a dielectric-dependent hybrid + spin-orbit coupling run on Ba₀.₅Pb₀.₅Ti₀.₇₅Ge₀.₂₅O₃/AgSbO₃ interface, pseudomorphic on AgSbO₃(001) finished: valence band offset ΔEv (positive if lower in AgSbO₃) = 0.384 eV, calculated bandgap of Ba₀.₅Pb₀.₅Ti₀.₇₅Ge₀.₂₅O₃ = 2.589 eV, calculated bandgap of AgSbO₃ = 1.001 eV
a dielectric-dependent hybrid + spin-orbit coupling run on CaHfO₃/CaHfₓTi₁₋ₓO₃ (x = 0.75) interface, pseudomorphic on CaHfO₃(001) finished: valence band offset ΔEv (positive if lower in CaHf₀.₇₅Ti₀.₂₅O₃) = -0.172 eV, calculated bandgap of CaHfO₃ = 6.698 eV, calculated bandgap of CaHf₀.₇₅Ti₀.₂₅O₃ = 5.011 eV
a dielectric-dependent hybrid + spin-orbit coupling run on BiAl₀.₇₅Lu₀.₂₅O₃/KTa₀.₇₅Sb₀.₂₅O₃ heterostructure on a (001) KTa₀.₇₅Sb₀.₂₅O₃ substrate finished: valence band offset ΔEv (positive if lower in KTa₀.₇₅Sb₀.₂₅O₃) = 0.636 eV, calculated bandgap of BiAl₀.₇₅Lu₀.₂₅O₃ = 3.080 eV, calculated bandgap of KTa₀.₇₅Sb₀.₂₅O₃ = 4.124 eV
a dielectric-dependent hybrid + spin-orbit coupling run on K0.5Na0.5TaO3/KNbO3 on K0.5Na0.5TaO3(001) finished: valence band offset ΔEv (positive if lower in KNbO₃) = -0.188 eV, calculated bandgap of K₀.₅Na₀.₅TaO₃ = 3.946 eV, calculated bandgap of KNbO₃ = 2.956 eV
HSE06 + spin-orbit coupling run on GaAs/ZnₓMg₁₋ₓSe (x = 0.6875) interface, pseudomorphic on GaAs(110) finished: valence band offset ΔEv (positive if lower in Zn₀.₆₈₇₅Mg₀.₃₁₂₅Se) = 1.168 eV, calculated bandgap of GaAs = 1.304 eV, calculated bandgap of Zn₀.₆₈₇₅Mg₀.₃₁₂₅Se = 2.597 eV
a dielectric-dependent hybrid + spin-orbit coupling run on La0.5Y0.5ScO3/BiLuO3 on SrZr0.75Ti0.25O3(001) finished: valence band offset ΔEv (positive if lower in BiLuO₃) = -1.042 eV, calculated bandgap of La₀.₅Y₀.₅ScO₃ = 6.169 eV, calculated bandgap of BiLuO₃ = 3.555 eV
HSE06 + spin-orbit coupling run on MgS₁₋ₓTeₓ (x = 0.375)/In₀.₂₅Ga₀.₇₅As₀.₁₈₇₅Sb₀.₈₁₂₅ interface, pseudomorphic on InAs(110) finished: valence band offset ΔEv (positive if lower in In₀.₂₅Ga₀.₇₅As₀.₁₈₇₅Sb₀.₈₁₂₅) = -1.475 eV, calculated bandgap of MgS₀.₆₂₅Te₀.₃₇₅ = 2.404 eV, calculated bandgap of In₀.₂₅Ga₀.₇₅As₀.₁₈₇₅Sb₀.₈₁₂₅ = 0.360 eV
a dielectric-dependent hybrid + spin-orbit coupling run on KNbO₃/KTaₓNb₁₋ₓO₃ (x = 0.75) interface, pseudomorphic on K₀.₅Ag₀.₅NbO₃(001) finished: valence band offset ΔEv (positive if lower in KTa₀.₇₅Nb₀.₂₅O₃) = 0.150 eV, calculated bandgap of KNbO₃ = 2.931 eV, calculated bandgap of KTa₀.₇₅Nb₀.₂₅O₃ = 3.488 eV
a dielectric-dependent hybrid + spin-orbit coupling run on SrZrO₃/BaSnₓGe₁₋ₓO₃ (x = 0.75) interface, pseudomorphic on SrZrO₃(001) finished: valence band offset ΔEv (positive if lower in BaSn₀.₇₅Ge₀.₂₅O₃) = -0.225 eV, calculated bandgap of SrZrO₃ = 5.925 eV, calculated bandgap of BaSn₀.₇₅Ge₀.₂₅O₃ = 2.372 eV
HSE06 + spin-orbit coupling run on GaN/Al0.5Ga0.5N on ZnO(10−10) (remark: this method failed a lab check: barrier for holes) finished: valence band offset ΔEv (positive if lower in Al₀.₅Ga₀.₅N) = 0.262 eV
HSE06 + spin-orbit coupling run on ZnTe/InAs0.4375P0.5625 on GaSb(110) finished: valence band offset ΔEv (positive if lower in InAs₀.₄₃₇₅P₀.₅₆₂₅) = 0.042 eV, calculated bandgap of ZnTe = 1.953 eV, calculated bandgap of InAs₀.₄₃₇₅P₀.₅₆₂₅ = 0.555 eV
a dielectric-dependent hybrid + spin-orbit coupling run on BaTiO₃/KNbO₃ interface, pseudomorphic on BaTiO₃(001) finished: valence band offset ΔEv (positive if lower in KNbO₃) = 0.080 eV, calculated bandgap of BaTiO₃ = 3.187 eV, calculated bandgap of KNbO₃ = 2.891 eV